Within r2SCAN, AlIrMnTa [F-43m, no. 216] is found to have a bulk modulus of 253 GPa.